Crystal, System, Theory, Remark, Result
one H2O molecule incorporated in a-InGaZnO4 (intact or as two OH groups), void-adjacent site average, r2SCAN, "a learned potential made the glass; not checked against measurements, and a related check on crystals missed", relative energy of the two-OH form (intact molecule taken as zero) -0.33 eV
"metal-insulator-metal stack (amorphous HfO2, TiN(001) electrodes, O excess of 5.2 atoms/nm²)", N atom (bonded to 1 Al at 1.86 Å and 3 Ti at 1.97 to 2.03 Å; bonded to the added Al; in the electrode's outer plane) at Al on Ti's site (0.9 Å outside the electrode's outer plane) in a stack, r2SCAN, "one small model of the interface; the stack has a lower, rebuilt form; includes a wider rearrangement of the stack; atoms move off their sites", q_Bader(N) in the ground state -1.78 e
B adlayer on the Ir(211) surface, surface cell area 1.09 nm², r2SCAN+rVV10//rev-vdW-DF2, the surface itself rearranges; lies above a mixture of thinner and denser layers in rev-vdW-DF2, "average formation energy per adsorbate at a coverage of 14.6 nm⁻², relative to gas-phase BH3 and H2 -1.46 eV; average formation energy per adsorbate at a coverage of 16.4 nm⁻², relative to gas-phase BH3 and H2 -1.44 eV; average formation energy per adsorbate at a coverage of 21.9 nm⁻², relative to gas-phase BH3 and H2 -1.31 eV"
O vacancy near the amorphous Al2O3/amorphous InGa3Zn2O8 interface, "5.1 Å into the amorphous Al2O3 from interface 2, total charge +2, reaction: H in the O vacancy + H on a nearby anion → the vacancy + H2", r2SCAN, one path at one site in one model; the reactants have a lower arrangement; only H's modes are counted; not checked against measurements, "ΔZPE of the forward barrier for H -0.124 eV; forward-barrier shift from zero-point motion with deuterium -0.088 eV; zero-point vibrational energy correction to the reverse activation barrier, ordinary hydrogen (¹H) -0.041 eV; ZPVE correction to the reverse reaction barrier with D -0.029 eV; ZPE correction to the reaction energy (H) -0.083 eV; zero-point energy contribution to ΔE of reaction, with deuterium -0.059 eV"
Si-for-Hf substitution in a monoclinic HfO2(010) stack with W(110) electrodes on both sides, "2.8 Å from the outer electrode plane, interface 1, nearest neighbours 5 O, 9.4×10¹³ per cm²", HSE06, one site in one model; includes another atom's leaving its site, number of electrons transferred from the defect to the electrode (Bader) -0.67; atoms-in-molecules (AIM) net charge on the silicon atom 2.24 e
perovskite SrHfO3 with 2 substitutional Y_Hf and 1 V_O in 8 formula units, "lowest-energy ordering sampled, stress-free Pm structure, pseudocubic axes labeled so that a ≤ b ≤ c", LDA, the same calculation in PBEsol on the r2SCAN+rVV10 structure missed its lab check, optical dielectric constant along the a axis 4.38; high-frequency relative permittivity ε_∞ in the b direction 4.34; ε_∞ along c 4.34
ZnO, "Cu_Zn-F_O, charge +1, spin 1/2, about Cs symmetry, nucleus: Zn with 4 O at 1.96 to 2.01 Å, 3.15 Å from the atom with the most spin, mean of 2 alike", r2SCAN on HSE06 geometries, the isotropic part lacks core polarization, isotropic hyperfine coupling constant of ⁶⁷Zn -0.82 MHz; ⁶⁷Zn dipolar hyperfine coupling T (A∥ = a_iso + 2T) 1.09 MHz
Ta(HF)(NH)F2* dissociation into Ta(NH)F2* + HF* on the nitrogen-terminated (10-11) surface of ε-TaN, -, harmonic transition-state theory on RPBE//rev-vdW-DF2, freeing the products takes more than this barrier; a reactant or product has no intact minimum, "200 °C forward rate constant, log10(k/s⁻¹) 10.2; 300 °C forward rate constant, log10(k/s⁻¹) 10.6; 400 °C forward rate constant, log10(k/s⁻¹) 10.9"